Computed values

We ran optB88-vdW on trigonal InGaSSe2 in P3m1, No. 156 (constrained to the InSbSSe2 lattice) and found that its electronic DOS in a window of about ±0.2 eV centered on the Fermi energy is 0.237 states/eV per atom.
When hexagonal UCuGe in P-6m2, No. 187 is calculated with PBEsol, the electronic DOS in a window of about ±0.2 eV centered on the Fermi energy is 2.543 states/eV per atom, the mean Fermi velocity ⟨vF⟩ is 0.873 10⁵ m/s, the spin polarization around the Fermi energy is 70.60 % and the maximum local spin moment is 2.121 Bohr magnetons.